We ran DFT-r2SCAN on CsAcCdTe₃ in Cmcm and found that its −ΔE_rxn for O₂ uptake is 6.65 eV per molecule and its O₂ mass uptake (step 1) is 1.5 %.
When NaBe₁₃ in Fm3̄c (species: O2) is calculated with r2SCAN+rVV10, the −ΔE_rxn for O₂ uptake is 12.09 eV per molecule and the O₂ mass uptake (step 1) is 148.4 %.
We ran r2SCAN+rVV10 on Cs₂Hg₃Te₄ in Pnma (remark: the crystal is unstable) and found that its −ΔE_rxn for O₂ uptake is 4.26 eV per molecule.
When CsPdPtSe₃ in C2/m is calculated with r2SCAN+rVV10, the −ΔE_rxn for O₂ uptake is 2.96 eV per molecule and the O₂ mass uptake (step 1) is 4.8 %.
When CaNb₂O₄ in Pmc2₁ (species: O2) is calculated with DFT-r2SCAN, the −ΔE_rxn for O₂ uptake is 7.65 eV per molecule and the O₂ mass uptake (step 1) is 11.0 %.
We ran r2SCAN+rVV10 on Tl₂HgGeS₄ in I4̄2m and found that its −ΔE_rxn for O₂ uptake is 4.21 eV per molecule and its O₂ mass uptake (step 1) is 11.8 %.
When AuPS4 in C2/m is calculated with DFT-r2SCAN (remark: the crystal is unstable), the −ΔE_rxn for O₂ uptake is 5.13 eV per molecule.
We ran r2SCAN+rVV10 on Rb2Nb2P2S11 in P21/m and found that its −ΔE_rxn for O₂ uptake is 5.85 eV per molecule and its O₂ mass uptake (step 1) is 4.1 %.
When Ag₂PbGeS₄ in Pmn2₁ is calculated with DFT-r2SCAN, the −ΔE_rxn for O₂ uptake is 4.09 eV per molecule and the O₂ mass uptake (step 1) is 1.3 %.
We ran r2SCAN+rVV10 on Sr₃Ga₂As₄ in C2/c and found that its −ΔE_rxn for O₂ uptake is 7.88 eV per molecule and its O₂ mass uptake (step 1) is 3.4 %.
We ran DFT-r2SCAN on RbInS2 in I4/mcm (remark: the crystal is unstable) and found that its −ΔE_rxn for O₂ uptake is 4.61 eV per molecule.
When RhIrTe4 in P-3m1 is calculated with DFT-r2SCAN (remark: the crystal is unstable), the −ΔE_rxn for O₂ uptake is 2.84 eV per molecule.
When Rb₂Hg₃Se₄ in Ibam is calculated with r2SCAN+rVV10, the −ΔE_rxn for O₂ uptake is 3.22 eV per molecule and the O₂ mass uptake (step 1) is 4.4 %.
When K2NaSb in P63/mmc is calculated with r2SCAN+rVV10, the −ΔE_rxn for O₂ uptake is 6.45 eV per molecule and the O₂ mass uptake (step 1) is 21.5 %.
We ran DFT-r2SCAN on kesterite-type copper zinc germanium sulfide and found that its −ΔE_rxn for O₂ uptake is 4.84 eV per molecule and its O₂ mass uptake (step 1) is 1.6 %.
When K₄PdP₂S₈ in P1̄ is calculated with r2SCAN+rVV10, the −ΔE_rxn for O₂ uptake is 5.41 eV per molecule and the O₂ mass uptake (step 1) is 8.3 %.